Computed values

Compound	Space group	System	Functional	Remark	Result	experiment
monoclinic MgHg3SSe2Te	Cm	-1.2% equibiaxial strain in (100)	DFT (PBEsol)	-	atomic volume 28 A^3/atom	-
tetragonal Ni2CuAl	P4/mmm	-	PET-OMAD-S (machine-learned potential)	-	Voigt–Reuss–Hill shear modulus 80.56 GPa; Young's modulus (Voigt–Reuss–Hill average) 209.1 GPa; elastic modulus C11 254.3 GPa; elastic modulus C12 114.5 GPa; elastic modulus C13 149.8 GPa; elastic modulus C33 212.9 GPa	-
tetragonal ScZrInGa	P4mm	-	HISS	doubtful	⟨vF⟩ 4.349 10⁵ m/s	-
orthorhombic In3ScAl2Sb6	Pmm2	-	hybrid DFT (HSE06)	-	calculated bandgap energy 1.1 eV	-
monoclinic YLuGe2O7	C2	-	DFT (PBEsol)	-	Debye temperature ΘD from the average sound velocity 398.5 K	-
orthorhombic TaNbGe	Fmmm	-	hybrid DFT (HSE06)	-	electronic DOS in a window of about ±0.2 eV centered on the Fermi energy 0.472 states/eV per atom	-
tetragonal SbTe	I4/mmm	-	DFT (LDA)	-	E_f 0.0 eV atom⁻¹	-
tetragonal Tl2AlH5	P4/mmm	-	HLE16	-	reciprocal of the direction-averaged inverse hole effective mass 0.477 m_e	-
rhombohedral YPdCu4	R3m	with the lattice vectors of YPdAu4	DFT (PBEsol)	without LO-TO splitting	maximum zone-center phonon frequency (no LO-TO splitting) 180 1/cm	-
Ti6PdSn	Pm-3	-	hybrid DFT (HSE06)	without LO-TO splitting	maximum zone-center phonon frequency (no LO-TO splitting) 349 1/cm	-
tetragonal NaBa4CuC2O10	I-42m	at 12 gigapascals	DFT (r2SCAN)	-	atomic volume 13 A^3/atom	-
orthorhombic ScMoN3	Ama2	-	M06-2X	-	calculated bandgap energy 4.5 eV	-
Sc4AsSbBi2	P2/m	-	DFT (r2SCAN)	-	frequency of the lowest Γ-point optical mode (negative values denote imaginary frequencies) 65.11 1/cm	-
tetragonal InGa2AlAs4	I-42m	-	PET-MAD-S 1.6 (machine-learned potential)	-	atomic volume 24 A^3/atom	-
monoclinic CaInAlCl4F2	C2	-	r2SCAN+rVV10	-	E_f -2.5 eV atom⁻¹	-
tetragonal HfTiIn	P4/nmm	-	DFT (r2SCAN)	-	electronic DOS in a window of about ±0.2 eV centered on the Fermi energy 0.876 states/eV per atom	-
L12 Mn3Ge	Pm-3m	-1% biaxial strain in the (001) plane	hybrid DFT (HSE06)	doubtful	atomic volume 17 A^3/atom	-
cubic calcium metasilicate perovskite	Pm-3m	+4.5% equibiaxial strain in (110)	r2SCAN+D3(BJ)	-	frequency of the lowest Γ-point optical mode (negative values denote imaginary frequencies) 147.4 1/cm; average high-frequency dielectric constant 3.600; mean long-wavelength refractive index 1.897	unstrained CaSiO3 (wollastonite, P-1): refractive index 1.61 (average index)
YRh2NiB	P4/mmm	+2% uniaxial strain along [100]	DFT (r2SCAN)	without LO-TO splitting	maximum zone-center phonon frequency (no LO-TO splitting) 537 1/cm	-
orthorhombic Cu2HgSnTe2Se2	Fmm2	-	DFT (r2SCAN)	-	electronic DOS in a window of about ±0.4 eV centered on the Fermi energy 0.157 states/eV per atom; Γ-point frequency of the computational cell's topmost phonon branch 207.9 1/cm; E_mix (ref. Cu2HgSnTe4 and Cu2HgSnSe4, both I-42m) 16.69 meV atom⁻¹	-
rhombohedral Sr2RuGa	R3m	at 1.5 gigapascals	OFR2	-	electronic DOS in a window of about ±0.2 eV centered on the Fermi energy 0.850 states/eV per atom; ⟨vF⟩ 3.384 10⁵ m/s	-
rhombohedral BeHgZn3S5	R3m	-	hybrid DFT (HSE06)	-	E_f -0.8 eV atom⁻¹	-
L10 CoPd	-	-	PBEsol+SOC	not the ground state	net spin moment 0.0 Bohr magnetons per atom	CoPd (phase not stated): saturation moment per atom 1.16 μB
ZrZnIn2	P4/mmm	at 1.5 GPa	DFT (PBEsol)	-	frequency of the lowest Γ-point optical mode (negative values denote imaginary frequencies) 111.5 1/cm	-